DFT results

compound; space group; system; functional; remark; binding energy (positive if they attract) [eV]
Mo; Im3̄m, #229; Mn_Mo-C_i pair, 108-site supercell, 2.13 Å apart, sharing 4 host neighbours, C beside 5 Mo; RPBE on rescaled r2SCAN geometries; "not checked against measurements; the functionals find different magnetic states; the interaction reaches far, so further shells and periodic images may matter"; 0.057